Computed values

1. Li2HgSiSSe3 in Cm: r2SCAN-L (remark: doubtful: it includes the strain energy of another functional's geometry) E_f -0.82 eV atom⁻¹
2. sodium indium aluminum selenide (Na2InAlSe4) in I-4, #82: AM05 E_f -0.88 eV atom⁻¹
3. Bi4Sb2Se3 in P-3m1, #164: r2SCAN+D3(BJ) E_f -0.18 eV atom⁻¹
4. CaPt2ZnSn in P4/nmm: r2SCAN-L E_f -0.71 eV atom⁻¹
5. zirconium copper phosphide (Zr3CuP) in Cmcm, #63: DFT-r2SCAN E_f -0.67 eV atom⁻¹
6. Ti-Ni-Hg compound Ti8NiHg3 in P4/mmm, #123: r2SCAN+rVV10 E_f -0.17 eV atom⁻¹
7. potassium yttrium cobalt chloride (KYCoCl6) in P312, #149: BEEF-vdW E_f -1.80 eV atom⁻¹
8. SmOF in P4/nmm, #129: DFT-PBEsol E_f -3.45 eV atom⁻¹
9. Mg8S3Se4Te in P4/mmm, #123: DFT-PBEsol E_f -1.25 eV atom⁻¹
10. InGa2AlAs4 in I-4: DFT (LDA) E_f -0.32 eV atom⁻¹
11. lanthanum molybdenum carbide (La2Mo2C3) in C2/m, #12: DFT-r2SCAN E_f -0.33 eV atom⁻¹
12. PtTiSe2Te2 in Cm, #8: mBEEF (remark: doubtful: it includes the strain energy of another functional's geometry) E_f -0.70 eV atom⁻¹
13. lead zirconium sulfide (PbZrS3) in Pm-3m, #221: RPA@r2SCAN E_f -1.13 eV atom⁻¹
14. W-Ni compound WNi7 in P-6m2, #187: DFT-HSE06 (remark: doubtful: a missing or small moment may come from starting with too little spin, or none) E_f 0.20 eV atom⁻¹
15. lanthanum zirconium nitride (La4ZrN5) in I4/m, #87: r2SCAN-L E_f -1.58 eV atom⁻¹
16. SnGeO3 in P21/m, #11: r2SCAN+D3(BJ) (remark: doubtful: it relaxed to a cell whose proportions differ from the given one's by over 8%) E_f -1.58 eV atom⁻¹
17. Ba-Ag-Bi compound BaAgBi in P63/mmc, #194: DFT-PBEsol E_f -0.68 eV atom⁻¹
18. barium arsenide (BaAs3) in P21/c, #14: DFT-PBEsol E_f -0.60 eV atom⁻¹
19. Co-Ag compound CoAg in R-3m, #166, spins ferromagnetic: DFT-HSE06 (remark: doubtful: it includes the strain energy of another functional's geometry) E_f 0.31 eV atom⁻¹
20. CuAl5Se6S2 in R3m, #160: DFT-r2SCAN E_f -0.97 eV atom⁻¹
21. C10H6F2AuI4N2 in P-1, #2: DFT-r2SCAN (remark: doubtful: it includes the strain energy of another functional's geometry) E_f -0.08 eV atom⁻¹
22. Ni-Ag compound Ni5Ag4 in I4/mmm, #139: OFR2 (remark: doubtful: it includes the strain energy of another functional's geometry) E_f 0.25 eV atom⁻¹
23. Ti-V-Mo compound TiV4Mo in F-43m, #216: PET-OMat-S (machine-learned potential) E_f -0.02 eV atom⁻¹
24. tin magnesium oxide (SnMg3O4) in R-3m, #166: DFT-PBEsol E_f -2.22 eV atom⁻¹
25. La-Ru-Ga compound LaRu2Ga in Cmcm, #63: BLYP (remark: doubtful: it includes the strain energy of another functional's geometry) E_f -0.30 eV atom⁻¹
26. lanthanum titanium niobium oxide (LaTiNbO6) in P-31c, #163: SevenNet-l3i5 (machine-learned potential) E_f -3.07 eV atom⁻¹
27. tin selenide (Sn2Se3) in R-3m, #166: r2SCAN+rVV10 E_f -0.43 eV atom⁻¹
28. Ni-Ag-Sn compound NiAgSn6 in R-3, #148: PET-OMat-S (machine-learned potential) E_f -0.01 eV atom⁻¹
29. rubidium niobium bromide (Rb2NbBr6) in Fm-3m, #225: BEEF-vdW E_f -1.51 eV atom⁻¹
30. WMoSe3Te in P-3m1: SevenNet-l3i5 (machine-learned potential) (remark: doubtful: it includes the strain energy of another functional's geometry) E_f -0.48 eV atom⁻¹
31. CoAs2O6 in P-31m, #162: RPA@r2SCAN E_f -1.44 eV atom⁻¹
32. PbGe3C2 in P3m1, #156: PET-OMat-S (machine-learned potential) E_f 0.79 eV atom⁻¹